Calculated properties

At the CCSD(T)//ωB97X-D3(BJ) level, electron-impact cracking of SnF₂Br₂ gas to SnF₂Br⁺ + Br + 2e⁻ (remark: not checked against measurements) shows a thermochemical threshold at 0 K of 12.31 eV.
According to B2GP-PLYP-D3(BJ)//ωB97X-D3(BJ), the gas-phase dissociative electron attachment e⁻ + GeCl3(OMe) → GeCl2(OMe)⁻ + Cl (remark: not checked against measurements) has a thermochemical threshold at 0 K of 0.38 eV.
According to CCSD(T)//ωB97X-D3(BJ), the process e⁻ + AlH₂(OSiH₃) → AlH₂⁻ + SiH₃O (DEA, gas phase) (remark: not checked against measurements) has a thermochemical threshold at 0 K of 4.81 eV.
According to CCSD(T)//ωB97X-D3(BJ), the gas-phase dissociative electron attachment e⁻ + SiMe(NH2) → SiMe⁻ + NH2 (remark: not checked against measurements) has a thermochemical threshold at 0 K of 3.67 eV.